| compound | symmetry | case | functional | remark | excess energy with respect to bulk at 0 K with metallic aluminum as the reference for surplus atoms [eV/atom] | E_excess/A_nominal at 0 K (surplus atoms vs. metallic Al) [J m-2] |
|---|---|---|---|---|---|---|
| ScAl | Pm3̄m | isolated 1.85 nm thick (111) slab, 19-atomic-layer slab with two Al-terminated surfaces | PBEsol on rescaled r2SCAN geometries | not checked against measurements | 0.210 | 1.65 |